DFT results

At the PBEsol level, Zn3MgSe2Te2 (#156) shows a volume of 26 Å³/atom.
According to HSE06, SrCaNI (P63mc) has a calculated energy gap of 3.1 eV.